DFT results

Compound, Symmetry, Case, Method, Result
OsS2Br12, C2/m, 1.5 GPa, r2SCAN+rVV10, net magnetic moment μ 0.13 μ_B/atom
TiPt2Al intermetallic, Fm-3m, -, r2SCAN+SOC, volume per atom 15.2 Å³/atom
Sr2FeWO6 (strontium iron tungstate), Fm-3m, "collinear AFM, moments changing sign from one (001) plane to the next", HSE, net magnetic moment μ 0.00 μ_B/atom
InGa2BSb4, R3m, -, PET-OMat-S (machine-learned potential), lowest ω_opt(Γ) (< 0 if imaginary) 31.91 1/cm
CmPt2, Fd-3m, -, HSE, volume per atom 19.1 Å³/atom
calcium lead chloride Ca2PbCl6, P-31m, (0001) plane strained biaxially by -1.5%, HSE06+D3, volume per atom 29.4 Å³/atom
ordered PdIrSi0.75Ge0.25, I4mm, -, HSE, volume per atom 15.1 Å³/atom
Ta3Cu4 intermetallic, I4/mmm, -, MACE-MPA-0 (machine-learned potential), lowest ω_opt(Γ) (< 0 if imaginary) 51.47 1/cm